DFT results

We ran B3LYP-D4/C-PCM with no outer waters on [Fe(CN)4(H2O)2]2− in water (octahedral, singlet, ligand bound by 4 C; ligand, in any protonation state: cyanide) (remark: a species may have a lower form) and found that its distance from the iron center to the ligand's closest coordinating carbon is 1.904 Å, its longest bond length from Fe to the ligand's C is 1.958 Å, its min. Fe–water bond length is 2.127 Å and its maximum Fe–O(water) bond length is 2.137 Å.